First-principles data

compound; case; method; remark; result
gas-phase reaction HCl + Si(OCH3)(OSiH3)3 → Si(OH)(OSiH3)3 + CH3Cl; "second reactant: a molecular model of a methoxy group; surface modeled: silica"; ωB97X-D3(BJ); -; "H-Cl distance (reacting bond in the first reactant) 1.28 Å; H-Cl Mayer bond order (reacting bond in the first reactant) 0.99; C-O distance (reacting bond in the second reactant) 1.42 Å; C-O Mayer bond order (reacting bond in the second reactant) 0.87; Hirshfeld charge on the C in the second reactant -0.02 e"
amorphous SiO2 surface with an OH density of 4.1 nm⁻²; "reaction O-H* + Ru(EtCp)2 → O-Ru(EtCp)* + EtCpH (Ru(EtCp)2 = bis(ethylcyclopentadienyl)ruthenium) at a full inhibitor layer of benzotriazole (bound by benzotriazole + OH* → C6H4N3* + H2O; 2.1 per nm²), less one molecule per cell,, surface cell area 1.45 nm², p = 10 Pa"; transition-state theory on HSE06-D3(BJ)//r2SCAN+rVV10; "not checked against measurements; one patch of a glass that a learned potential made; the reference layer relaxed to a lower form; the slab has a lower form; with estimated vibrations"; "Arrhenius activation energy of the reaction from the adsorbed state (250 °C) 1.74 eV; log10 of the rate constant of the reaction from the adsorbed state in s⁻¹ (250 °C) -3.1; log10 of the reverse rate constant in s⁻¹ (250 °C) 8.3; Arrhenius activation energy of desorption of the gaseous product (250 °C) 1.20 eV; log10 of the rate constant of desorption of the gaseous product in s⁻¹ (250 °C) 3.5; log10 of the forward rate per site in s⁻¹, ignoring the reverse reaction (250 °C) -9.3"
OH-terminated amorphous HfO2 (6.7 OH nm⁻²); "Mo atom (in ClMoO2; bonded to 2 O and Cl, and to 2 O of the surface) of the adsorbed product of the step O-H* + MoO2Cl2 → O-MoO2Cl* + HCl, at a coverage of 0.84/nm²"; r2SCAN ΔSCF on r2SCAN+rVV10 geometries; "its lab check passed, but had no case like this; one small patch, and a learned potential made the glass; its calibration, in a metal, may not carry over; the product may have lower forms; less sure, as electrons probably drifted into a level that the hole pulls down; functionals disagree widely; less sure for a transition metal in a compound"; core-level Mo 3d5/2 binding energy (from the vacuum level of the adsorbate-free surface, calibrated to one measured line) 236.96 eV
amorphous In-Zn oxide (In:Zn = 1:2); "O atom (bonded to 3 In and 1 Zn; 2.45 Å from the defect) at interstitial H (charge -1; as H on metal; nearest metals Zn at 1.6 Å, In at 2.3 Å, In at 2.5 Å, Zn at 2.8 Å and In at 3.1 Å)"; DFT-r2SCAN; "not checked against measurements; a learned potential made the glass; the structure isn't a minimum in HSE06; usually not the lowest form at this charge; includes a lasting rearrangement of the glass; without the cell's charged background, about 0.2 eV higher per unit of positive charge; with the core hole its sign may differ"; "initial-state O 1s binding-energy shift (relative to its element's mean in the defect-free film) -0.42 eV; initial-state O 1s binding-energy shift (relative to the same atom without the defect) -0.45 eV"
polar orthorhombic (Pca21) ZrO2 with La on 6.25% of the cation sites and Nb on 6.25% of the cation sites; (001) film at +2% biaxial strain, one quasi-random Zr28La2Nb2O64 cell, single domain, axis 1 the long one and 3 along the polarization as counted from fluorite; DFT-PBEsol; not checked against measurements; "elastic constant C11 188 GPa; elastic constant C22 323 GPa; elastic constant C33 314 GPa; elastic constant C23 102 GPa; elastic constant C13 57 GPa; elastic constant C12 54 GPa"
HF adsorbed on GaAs(100)-(2×2), ending in As dimers with one H each; coverage 0.78 per nm², intact; r2SCAN+rVV10; -; "deformation energy of the surface 0.01 eV; deformation energy of the adsorbate 0.01 eV; interaction energy of the deformed adsorbate and surface -0.34 eV; nonlocal dispersion term of the adsorption energy -0.08 eV; zero-point energy change on adsorption 0.04 eV; highest harmonic wavenumber of the adsorbate 3687 cm-1"
2H-aluminum nitride; vacancy–H complex (V_N–H_i), charge 0, Cs symmetry, local vibrational mode: the 3rd highest of 3, a bend or wag of H across its bonds to Al and Al; RPBE at r2SCAN's lattice; -; harmonic wavenumber 1048 cm-1
third transition state in the aqueous cleavage of the Si-N bond of Si(NH2)2F-NHSiH3 (a cluster model of silicon nitride) by F⁻; "4 further explicit waters, etchant at 1 mol/L, associative path; at this point: Si-F forms"; B3LYP-D4/C-PCM; -; "Si-N distance (bond to the leaving group) 1.766 Å; magnitude of the imaginary frequency 137 cm-1; Si-F distance (forming bond) 2.281 Å; angle between the forming bond and the bond to the leaving group 169 degrees"